{"formula": "amorphous InGaZnO4", "case": "In atom (bonded to 6 O at 2.09 to 2.37 Å), defect-free, quenched sample 4", "xc": "HSE06 on r²SCAN geometries", "remark": "such values missed their lab check, which had only other elements; a learned potential made the glass", "¹¹⁵In quadrupolar coupling constant C_Q [MHz]": 242}
{"formula": "amorphous In-Ga-Zn oxide (In:Ga:Zn = 3:1:2)", "case": "In atom (bonded to 4 O and 1 H; to 5 O without the defect; 1.90 Å from the defect) at an O vacancy holding one H (charge +1; as H on metal; the missing O was bonded to 2 In and 2 Zn; nearest metals Zn at 1.8 Å, In at 2.1 Å, In at 2.5 Å, Zn at 2.6 Å and In at 3.1 Å)", "xc": "HSE06 on r²SCAN geometries", "remark": "such values missed their lab check, which had only other elements; a learned potential made the glass", "¹¹⁵In quadrupolar coupling constant C_Q [MHz]": -104}
{"formula": "a-InGaZnO (In:Ga:Zn = 2:1:2)", "case": "In atom (bonded to 5 O; 3.54 Å from the defect) at an O vacancy holding two H (charge +2; as one H on metal and a hydroxyl; the missing O was bonded to 1 In, 1 Ga and 2 Zn; nearest metals Zn at 1.8 Å, Zn at 2.0 Å, Ga at 2.2 Å, In at 2.9 Å and Zn at 3.3 Å)", "xc": "r2SCAN", "remark": "such values missed their lab check, which had only other elements; a learned potential made the glass", "¹¹⁵In quadrupolar coupling constant C_Q [MHz]": 178, "electric field gradient asymmetry parameter": 0.76}
{"formula": "a-InGaZnO (In:Ga:Zn = 4:1:1)", "case": "In atom (bonded to 5 O; 3.75 Å from the defect) at interstitial H (charge -1; as H on metal; nearest metals In at 1.9 Å, In at 2.0 Å, Ga at 2.8 Å, In at 3.0 Å and In at 3.1 Å)", "xc": "HSE06 on r²SCAN geometries", "remark": "such values missed their lab check, which had only other elements; a learned potential made the glass; usually not the lowest form at this charge", "¹¹⁵In quadrupolar coupling constant C_Q [MHz]": 302}